CaF2(110)/HfPdSn(110) by r²SCAN+rVV10 → ideal work of separation (W_sep) 1.00 J/m^2, minimum interfacial distance 2.00 angstrom, potential step due to the interface dipole -2.62 eV
Re(0001)/Os(0001) by r²SCAN+rVV10 → ideal work of separation (W_sep) 7.02 J/m^2, minimum interfacial distance 2.70 angstrom, interfacial contact potential -0.317 eV